* Sr4LaO(BO3)3 in Cm, electrons: HSE06+SOC 600 K Seebeck coefficient when doped to 1e+18 carriers per cubic centimeter -510 uV/K, 600 K Seebeck coefficient when doped to 1e+19 carriers per cubic centimeter -314 uV/K, 600 K Seebeck coefficient when doped to 1e+20 carriers per cubic centimeter -138 uV/K, 600 K Seebeck coefficient when doped to 1e+21 carriers per cubic centimeter -41 uV/K
* calcium scandium sulfide CaSc$_{2}$S$_{4}$ in Pnma, No. 62, valence-band holes: r2SCAN+SOC 600 K Seebeck coefficient when doped to 1e+18 carriers per cubic centimeter 591 uV/K, 600 K Seebeck coefficient when doped to 1e+19 carriers per cubic centimeter 394 uV/K, 600 K Seebeck coefficient when doped to 1e+20 carriers per cubic centimeter 205 uV/K, 600 K Seebeck coefficient when doped to 1e+21 carriers per cubic centimeter 81 uV/K
* KC$_{3}$O$_{5}$N$_{4}$H in P$\bar{1}$, No. 2, valence-band holes: r2SCAN+SOC (remark: The holes are so heavy that they may hop rather than move in bands, which the calculation assumes) 600 K Seebeck coefficient when doped to 1e+18 carriers per cubic centimeter 820 uV/K, 600 K Seebeck coefficient when doped to 1e+19 carriers per cubic centimeter 621 uV/K, 600 K Seebeck coefficient when doped to 1e+20 carriers per cubic centimeter 423 uV/K, 600 K Seebeck coefficient when doped to 1e+21 carriers per cubic centimeter 223 uV/K
* yttrium bismuth oxide Y$_{3}$BiO$_{6}$ in Cmc2$_{1}$, No. 36, electrons in the conduction band: r2SCAN+SOC 600 K Seebeck coefficient when doped to 1e+18 carriers per cubic centimeter -603 uV/K, 600 K Seebeck coefficient when doped to 1e+19 carriers per cubic centimeter -406 uV/K, 600 K Seebeck coefficient when doped to 1e+20 carriers per cubic centimeter -216 uV/K, 600 K Seebeck coefficient when doped to 1e+21 carriers per cubic centimeter -73 uV/K
* AgZnInF6 in P-31c, holes: HSE06+SOC (remark: The holes are so heavy that they may hop rather than move in bands, which the calculation assumes) 600 K Seebeck coefficient when doped to 1e+18 carriers per cubic centimeter 842 uV/K, 600 K Seebeck coefficient when doped to 1e+19 carriers per cubic centimeter 643 uV/K, 600 K Seebeck coefficient when doped to 1e+20 carriers per cubic centimeter 445 uV/K, 600 K Seebeck coefficient when doped to 1e+21 carriers per cubic centimeter 246 uV/K
* Na$_{2}$Zn$_{2}$Si$_{2}$O$_{7}$ in Ama2, No. 40, electrons in the conduction band: HSE06+SOC 600 K Seebeck coefficient when doped to 1e+18 carriers per cubic centimeter -482 uV/K, 600 K Seebeck coefficient when doped to 1e+19 carriers per cubic centimeter -286 uV/K, 600 K Seebeck coefficient when doped to 1e+20 carriers per cubic centimeter -117 uV/K
* indium gallium phosphide In$_{3}$GaP$_{4}$ in P$\bar{4}$3m, No. 215, electrons in the conduction band: HSE06+SOC 600 K Seebeck coefficient when doped to 1e+18 carriers per cubic centimeter -301 uV/K, 600 K Seebeck coefficient when doped to 1e+19 carriers per cubic centimeter -139 uV/K, 600 K Seebeck coefficient when doped to 1e+20 carriers per cubic centimeter -71 uV/K
* calcium silver vanadium oxide CaAgVO$_{4}$ in Pnma, No. 62, electrons in the conduction band: r2SCAN+SOC 600 K Seebeck coefficient when doped to 1e+18 carriers per cubic centimeter -701 uV/K, 600 K Seebeck coefficient when doped to 1e+19 carriers per cubic centimeter -503 uV/K, 600 K Seebeck coefficient when doped to 1e+20 carriers per cubic centimeter -308 uV/K, 600 K Seebeck coefficient when doped to 1e+21 carriers per cubic centimeter -132 uV/K
* lanthanum cobalt carbide LaCoC$_{2}$ in Cc, No. 9, electrons in the conduction band: HSE06+SOC 600 K Seebeck coefficient when doped to 1e+18 carriers per cubic centimeter -72 uV/K, 600 K Seebeck coefficient when doped to 1e+19 carriers per cubic centimeter -187 uV/K, 600 K Seebeck coefficient when doped to 1e+20 carriers per cubic centimeter -235 uV/K, 600 K Seebeck coefficient when doped to 1e+21 carriers per cubic centimeter -100 uV/K
* Sr$_{2}$AgCuSe$_{2}$F$_{2}$ in P$\bar{4}$m2, No. 115, electrons in the conduction band: HSE06+SOC 600 K Seebeck coefficient when doped to 1e+18 carriers per cubic centimeter -427 uV/K, 600 K Seebeck coefficient when doped to 1e+19 carriers per cubic centimeter -235 uV/K, 600 K Seebeck coefficient when doped to 1e+20 carriers per cubic centimeter -84 uV/K
* molybdenum oxide MoO$_{3}$ in Pna2$_{1}$, No. 33, valence-band holes: HSE06+SOC 600 K Seebeck coefficient when doped to 1e+18 carriers per cubic centimeter 842 uV/K, 600 K Seebeck coefficient when doped to 1e+19 carriers per cubic centimeter 644 uV/K, 600 K Seebeck coefficient when doped to 1e+20 carriers per cubic centimeter 446 uV/K, 600 K Seebeck coefficient when doped to 1e+21 carriers per cubic centimeter 248 uV/K
* CuAu-I ordered InGaAs$_{2}$ in P$\bar{4}$m2, No. 115, electrons in the conduction band: r2SCAN+SOC (remark: The undoped crystal's own electrons and holes change the coefficient by 10 μV/K or more up to 10¹⁸ per cm³ at 900 K, and the second set's often at heavier doping and lower temperature too. Those values hang on the gap, and on giving electrons and holes the same relaxation time. r2SCAN usually makes a gap too narrow. HSE06 gives these bands a gap of 0.59 eV) 600 K Seebeck coefficient when doped to 1e+18 carriers per cubic centimeter -170 uV/K, 600 K Seebeck coefficient when doped to 1e+19 carriers per cubic centimeter -71 uV/K
* zinc selenide ZnSe in R3m, No. 160, valence-band holes: HSE06+SOC 600 K Seebeck coefficient when doped to 1e+18 carriers per cubic centimeter 595 uV/K, 600 K Seebeck coefficient when doped to 1e+19 carriers per cubic centimeter 398 uV/K, 600 K Seebeck coefficient when doped to 1e+20 carriers per cubic centimeter 209 uV/K, 600 K Seebeck coefficient when doped to 1e+21 carriers per cubic centimeter 70 uV/K
* Nowotny–Juza LiZnN, valence-band holes: r2SCAN+SOC (remark: The undoped crystal's own electrons and holes change the coefficient by 10 μV/K or more up to 10¹⁸ per cm³ at 900 K, and the second set's often at heavier doping and lower temperature too. Those values hang on the gap, and on giving electrons and holes the same relaxation time. r2SCAN usually makes a gap too narrow. HSE06 gives these bands a gap of 1.90 eV) 600 K Seebeck coefficient when doped to 1e+18 carriers per cubic centimeter 706 uV/K, 600 K Seebeck coefficient when doped to 1e+19 carriers per cubic centimeter 508 uV/K, 600 K Seebeck coefficient when doped to 1e+20 carriers per cubic centimeter 312 uV/K, 600 K Seebeck coefficient when doped to 1e+21 carriers per cubic centimeter 134 uV/K
* strontium gallium oxide SrGa$_{2}$O$_{4}$ in P2$_{1}$/c, No. 14, valence-band holes: r2SCAN+SOC (remark: The holes are so heavy that they may hop rather than move in bands, which the calculation assumes) 600 K Seebeck coefficient when doped to 1e+18 carriers per cubic centimeter 744 uV/K, 600 K Seebeck coefficient when doped to 1e+19 carriers per cubic centimeter 545 uV/K, 600 K Seebeck coefficient when doped to 1e+20 carriers per cubic centimeter 345 uV/K, 600 K Seebeck coefficient when doped to 1e+21 carriers per cubic centimeter 132 uV/K
* zincospiroffite (Zn$_{2}$Te$_{3}$O$_{8}$), valence-band holes: r2SCAN+SOC (remark: The holes are so heavy that they may hop rather than move in bands, which the calculation assumes) 600 K Seebeck coefficient when doped to 1e+18 carriers per cubic centimeter 810 uV/K, 600 K Seebeck coefficient when doped to 1e+19 carriers per cubic centimeter 612 uV/K, 600 K Seebeck coefficient when doped to 1e+20 carriers per cubic centimeter 413 uV/K, 600 K Seebeck coefficient when doped to 1e+21 carriers per cubic centimeter 213 uV/K